According to PET-OMAD-S (machine-learned potential), GeSi7 (Cm) (-2.4% biaxial strain in the (001) plane, other dimensions held) has a lowest ω_opt(Γ) (< 0 if imaginary) of 72.22 1/cm. At the PBEsol level, rhombohedral AlIn₂N₅Y₂ (R-3m, rhombohedral) shows a lowest ω_opt(Γ) (< 0 if imaginary) of 76.56 1/cm, a mean electronic dielectric constant ε∞ of 8.927 and a polarization-averaged long-wavelength refractive index of 2.988. According to HSE06, orthorhombic AsCuNa₂ (Cmcm, orthorhombic) (ε_[001] = -1%, uniaxial) has a longest As bond length in the first coordination shell of 2.339 Å and an average strain perpendicular to the loading direction of 0.268 %. According to HISS, monoclinic Ag₂AuC₆LiNa₂ (C2, monoclinic) has an incompressibility of 35 GPa. According to SevenNet-l3i5 (machine-learned potential), trigonal P₂ReV (P-3m1, trigonal) has an average volume per atom of 13.4 A^3/atom. At the SevenNet-l3i5 (machine-learned potential) level, tetragonal AgGeO₄Sc (I-4, tetragonal) shows an average volume per atom of 17.0 A^3/atom. According to LDA, cubic VW (Fd-3m, cubic) has an average volume per atom of 14.1 A^3/atom. At the PBEsol level, tetragonal CdMg₂O₄Zn (P-4m2, tetragonal) (under biaxial strain of +1% in the (001) plane) shows an energy relative to the unstrained structure of 0.529 meV atom⁻¹ and a direction-averaged in-plane stress σip (positive for tension) of 0.724 GPa. According to PET-OMAD-S (machine-learned potential), tetragonal Ga₄InP₅ (I-4, tetragonal) has an incompressibility of 76 GPa. At the LDA level, orthorhombic CdS₂Se₂Zn₃ (Amm2, orthorhombic) shows an average volume per atom of 21.2 A^3/atom. At the r2SCAN level, tetragonal PdRh₅ (P4/mmm, tetragonal) shows a ρ(300 K) of 8.5 μΩ cm. At the vdW-DF3-opt2 level, tetragonal Br₅CsIn₄ (I4/m, tetragonal) shows an enthalpy of formation of -1.09 eV atom⁻¹. According to DD-r²SCANH, tetragonal CaCs₂I₄ (I4/mmm, tetragonal) (+1.6% equibiaxial strain in (001), other strain components zero) has a calculated smallest direct gap of 6.410 eV. According to r²SCAN+rVV10, tetragonal AlLiO₄Zn₂ (I-42m, tetragonal) has a calculated smallest direct gap of 3.034 eV. At the PBEsol level, hexagonal lanthanum oxide shows a static dielectric constant ε0 of 26.6. Experimentally, it has a static permittivity of 30 (approximate). According to PET-OMAD-S (machine-learned potential), orthorhombic AlCuPt₂ (Cmmm, orthorhombic) has an incompressibility of 198 GPa.